When C₁₄H₁₅NO₂ (Aea2, orthorhombic) is calculated with r²SCAN+SOC, the energy separation of the spin-split valence bands is 0.00 meV and the spin splitting ΔCB is 0.00 meV. When Ca₂CeHfN₄ (P2/m, monoclinic) is calculated with r²SCAN+SOC, the energy separation of the spin-split valence bands is 0.00 meV, the spin-splitting parameter α of the valence band is 0.00 eV Å, the spin splitting ΔCB is 0.00 meV and the conduction band spin splitting parameter αc is 0.00 eV Å. We ran r²SCAN+SOC on benjaminite (Ag₃Bi₇S₁₂) and found that its energy separation of the spin-split valence bands is 0.00 meV, its spin-splitting parameter α of the valence band is 0.00 eV Å, its spin splitting ΔCB is 0.00 meV and its conduction band spin splitting parameter αc is 0.00 eV Å. When PbBi2Te2Se2 (R-3m) is calculated with r²SCAN+SOC, the energy separation of the spin-split valence bands is 0.00 meV, the spin-splitting parameter α of the valence band is 0.00 eV Å, the spin splitting ΔCB is 0.00 meV and the conduction band spin splitting parameter αc is 0.00 eV Å. We ran r²SCAN+SOC on CsLuCdTe3 (Cmcm) and found that its energy separation of the spin-split valence bands is 0.00 meV, its spin-splitting parameter α of the valence band is 0.00 eV Å, its spin splitting ΔCB is 0.00 meV and its conduction band spin splitting parameter αc is 0.00 eV Å. We ran r²SCAN+SOC on LiReO2F4 (P-421m) and found that its energy separation of the spin-split valence bands is 0.00 meV and its spin splitting ΔCB is 45 meV. When Ca2SnO4 (Pbam) is calculated with r²SCAN+SOC, the energy separation of the spin-split valence bands is 0.00 meV, the spin-splitting parameter α of the valence band is 0.00 eV Å, the spin splitting ΔCB is 0.00 meV and the conduction band spin splitting parameter αc is 0.00 eV Å. When Nb₂Co₂GaBi (I4̄2d, tetragonal) is calculated with r²SCAN+SOC, the energy separation of the spin-split valence bands is 0.00 meV, the spin splitting ΔCB is 0.00 meV and the conduction band spin splitting parameter αc is 0.11 eV Å.